Simulation summary

compound; symmetry; functional; volume [Å³/atom]
Ca6AlSnO2; Fm-3m; SOGGA; 22
Co5Cu2Ti7; P4/mmm; PBEsol; 13